First-principles data

According to r2SCAN, Ce2Ni2Sn [Immm] has a highest magnetic moment on any atom of 0.94 μ_B, a magnetic polarization J of 0.22 T, a magnitude of the spin polarisation P at the Fermi energy of 76 % and an energy advantage of parallel spin alignment over the best alternative arrangement of 11 meV per magnetic atom.